| crystal | system | functional | remark | result |
|---|---|---|---|---|
| nickel disilicide | close-packed B-type step (triangular microfacet) on the (111) surface, CaF2-type, no reconstruction, vicinal (110) with 4.4 Å wide terraces ending in a complete Si-Ni-Si trilayer, step one trilayer high, lowest-energy edge (PBEsol, mid-range μ), stoichiometric, minimum edge CN = 6 on Ni | r2SCAN+rVV10 on rescaled PBEsol geometries | this method missed its lab check | step energy per repeat unit along the edge 410 meV; step formation energy β per unit length 107.8 meV/Å |
| isolated neutral Se–Y atom pair | lowest electronic state found, classical scattering, repulsive part of the potential, Se projectile on a stationary Y target, lab-frame energy | scalar-relativistic r2SCAN | not checked against measurements | nuclear stopping cross section per target atom at a projectile energy of 189 eV 442 eV Å²; nuclear stopping cross section per target atom at a projectile energy of 566 eV 805 eV Å²; nuclear stopping cross section per target atom at a projectile energy of 1888 eV 1410 eV Å²; nuclear stopping cross section per target atom at a projectile energy of 5665 eV 2240 eV Å² |
| Ru(dmbd)(CO)2(g) + NH3(g) → RuH(dmbd)(NH2)(CO)2(g) (oxidative addition) | dmbd: 2,3-dimethylbutadiene | PBE0-D3(BJ)//ωB97X-D3(BJ) | the same calculation in ωB97M-V missed its lab check on activation energies | activation enthalpy at 298 K relative to the separated reactants on the singlet surface 75.2 kJ/mol |
| B-O bond-breaking step in the etching of borosilicate glass by aqueous F⁻ (cluster model BF2-OSi(OH)3) | explicit solvation by 3 further H2O, 1 mol dm⁻³ etchant, by an associative mechanism | ωB97M-V/SMD//B3LYP-D4 | this method missed its lab check | ΔG(separated reactants → reactant complex) at 25 °C 17.8 kJ/mol; free energy of intermediate 1 (adduct) at 25 °C with respect to the separated reactants -47.0 kJ/mol; Gibbs free energy of the second transition state (H transfer) relative to the separated reactants at 25 °C 25.0 kJ/mol; second-intermediate free energy referenced to the free reactants (adduct, 25 °C) -0.4 kJ/mol; Gibbs energy of the third transition state relative to the separated reactants (B-F forms and B-O breaks, 25 °C) 53.9 kJ/mol; ΔG of the product complex vs. separated reactants (25 °C) -68.8 kJ/mol |